Computed values

| formula | space group | case | theory | remark | result |
|---|---|---|---|---|---|
| ordered SnSe$_{1.5}$Te$_{0.5}$ | - | free-standing 2D crystal | DFT (LDA) | doubtful | work function φ 5.4 eV |
| ordered Ta$_{0.5}$Nb$_{0.5}$C | R$\bar{3}$m | -0.5% biaxial strain in the (0001) plane | DFT (LDA) | - | density of electronic states g(E) within roughly 0.2 eV on either side of the Fermi level 0.330 states/eV per atom; ⟨v$_F$⟩ 7.694 10⁵ m/s; strain energy 1.095 meV per atom; average in-plane stress (tensile positive) -3.225 GPa |
| RbNaGeAs$_2$ | Ima2 | on the lattice of KNaGeAs2 | DFT (PBE) | - | theoretical band-gap energy 0.6 eV |
| ordered Si$_{2.5}$Ge$_{1.5}$C | I$\bar{4}$m2 | +2% biaxial strain in the (001) plane | DFT (PBE) | - | (001) out-of-plane strain -1.410 % |
| ordered GeHf$_{0.5}$Ti$_{0.5}$O$_3$ | Fm$\bar{3}$m | - | TPSS | doubtful | directionally averaged hole effective mass (harmonic mean) 1.546 m_0 |
| Ba2ZrTiO6 | P4/mmm | at 8 GPa | HSEsol | - | theoretical E$_g$^dir 3.433 eV |
| Sn2GeSi2 | R3m | +2% biaxial strain in the (0001) plane | DFT (PBEsol) | - | lattice constant a 4.277 angstrom; lattice parameter c 50.97 angstrom; density 4.518 g cm⁻³; ⟨d$_{NN}$⟩ 2.552 angstrom; shortest bond length from Ge to its first coordination sphere 2.396 angstrom; maximum first-shell bond length around germanium 2.659 angstrom |
| ordered Sc$_{0.5}$Al$_{0.5}$N | P4/mmm | - | PET-OMat-S (machine-learned potential) | - | cell volume per atom 10 Å³ per atom |
| PbSrHfSnO$_6$ | P4/mmm | - | vdW-DF-C09 | - | conduction-band effective mass 0.39 m_0 |
| NbW$_3$Si$_8$ | C2/m | - | MACE-MPA-0 (machine-learned potential) | - | lowest zone-centre optic mode frequency (negative when imaginary) 104.9 1/cm |
| GeTi$_3$O$_8$ | C222 | - | GFN1-xTB (tight binding) | - | cell volume per atom 10 Å³ per atom |
| ordered Cd$_{0.2}$Zn$_{0.8}$Se | I$\bar{4}$m2 | - | DFT (PBEsol) | - | lattice constant a 4.038 angstrom; lattice parameter c 28.80 angstrom; density 5.436 g cm⁻³; ⟨d$_{NN}$⟩ 2.464 angstrom |